[r2SCAN+rVV10] C2H8ClNOSi (P-1): V/N = 10.4 Å³/atom
[SevenNet-0 (machine-learned potential)] YSF (P63/mmc): heat of formation = -2.97 eV per atom
[OFR2] NbCo3NiAg (R3m): N(E) within ~0.2 eV of EF = 0.911 states/eV per atom, DOS spin polarization near EF = -38.76 %, largest atomic spin magnetic moment = 1.212 μ_B
[PBEsol] Pd₈Ag (I4/mmm), biaxially strained by +3.6% in the (001) plane: V/N = 15.0 Å³/atom